{"compound": "HfZrCO", "space_group": "P4/mmm, no. 123", "method": "PET-OMAD-S (machine-learned potential)", "B0 [GPa]": 216}
{"compound": "LiZrPdAl", "space_group": "F-43m, no. 216", "method": "DFT-PBEsol", "harmonic average of the effective mass of holes over crystal directions [m_0]": 0.887, "arithmetic mean of the Voigt and Reuss shear moduli [GPa]": 70.63, "aggregate Young's modulus Y (VRH) [GPa]": 177.8, "elastic modulus C11 [GPa]": 181.8, "elastic modulus C12 [GPa]": 93.40}
{"compound": "W3Rh", "space_group": "Pm-3m, no. 221", "method": "MS0", "average DOS within approximately ±0.2 eV of the Fermi level [states/eV per atom]": 0.928, "average band velocity magnitude at EF [10⁵ m/s]": 6.095}
{"compound": "AgAlSiS4", "space_group": "I-4, no. 82", "system": "under biaxial strain of -0.5% in the (001) plane", "method": "DFT (LDA)", "strain energy per atom [meV atom⁻¹]": 0.132, "average in-plane stress (tensile positive) [GPa]": -0.203}
{"compound": "SnWMoS6", "space_group": "Cm, no. 8", "method": "rVV10", "remark": "doubtful: the gap is so narrow that the bands may be inverted", "CBM effective mass [m_0]": 0.81}
{"compound": "Na2YBiTe4", "space_group": "P2/m, no. 10", "system": "under biaxial strain of +2% in the (100) plane", "method": "GW (G0W0@r2SCAN)", "calculated min. direct gap [eV]": 2.219}
{"compound": "VPt", "space_group": "P4/mmm", "system": "+1.5% biaxial strain in the (100) plane", "method": "MEAM (force field)", "lowest q = 0 optical phonon frequency ν_opt (minus sign if imaginary) [1/cm]": 165.7}
{"compound": "VRhSn", "space_group": "F-43m, no. 216", "method": "PET-OMAD-S (machine-learned potential)", "remark": "without LO-TO splitting", "top zone-centre optical mode [1/cm]": 237}